DFT results

According to hybrid DFT (HSE06), the (1 0 0) facet of CdHg₂Te₃ (space group I4̄m2, #119) (6.9 Å film) has an electron affinity (EA) of 3.85 eV.
According to DFT (PBEsol), the (1 0 0) facet of LiCl (space group P4₂/mnm, #136) (13.1 Å film) has an electron affinity (EA) of 1.84 eV.
At the DFT-LDA level, the (1 1 0) facet of BeGeN₂ (space group I4̄2d, #122) (8.9 Å film) shows an electron affinity (EA) of 4.20 eV.
According to rVV10, a 2D sheet of Mo₃S₂Se₄ (space group Cm, #8) (1 layer) (remark: doubtful) has an electron affinity (EA) of 3.95 eV.
According to DFT (PBEsol), the (1 1 0) facet of β-NaBH₄ (space group P4₂/nmc, #137) (9.0 Å film) has an electron affinity (EA) of 0.90 eV.
According to hybrid DFT (HSE06), the (112̄0) facet of ordered Rb₀.₅K₂.₅As (space group P3m1, #156) (5.8 Å film) has an electron affinity (EA) of 1.68 eV.
According to HSE12s, the (112̄0) facet of RbKAg₂Te₂ (space group P3̄m1, #164) (9.5 Å film) has an electron affinity (EA) of 2.58 eV.
At the DFT (r2SCAN) level, the (0 0 1) facet of CoSeS (space group P2₁3, #198) (5.6 Å film) shows an electron affinity (EA) of 4.66 eV.
At the v2-sregTM level, the (0 1 0) facet of Sr₆S₅Se (space group C2/m, #12) (19.1 Å film) shows an electron affinity (EA) of 2.02 eV.
At the BEEF-vdW level, a 2D sheet of VOF₃ shows an electron affinity (EA) of 6.54 eV.
At the HISS level, the (0 0 1) facet of Rb₂K₂OBr₂ (space group I4/mmm, #139) (8.6 Å film) shows an electron affinity (EA) of 0.99 eV.
At the r²SCAN+D3(BJ) level, the (0 1 0) facet of Ca₅ZnO₆ (space group C2/m, #12) (14.9 Å film) shows an electron affinity (EA) of 1.07 eV.
According to HSEsol, the (0 1 0) facet of Sc₂AlNbO₇ (space group Cm, #8) (13.3 Å film) has an electron affinity (EA) of 1.95 eV.
At the DFT-LDA level, the (0 1 0) facet of K₂HOBr (space group P2₁/m, #11) (8.4 Å film) shows an electron affinity (EA) of 1.90 eV.
According to revTPSS, the (11-20) surface of Ge2STe (space group R3m) (4.0 Å film) has an electron affinity (EA) of 3.93 eV.
According to DFT-LDA, the (1 0 1) facet of rutile SnO₂ (space group P4₂/mnm, #136) (10.7 Å film) has an electron affinity (EA) of 6.77 eV. In the lab, SnO2 (P42/mnm) shows an electron affinity of 4.8 eV.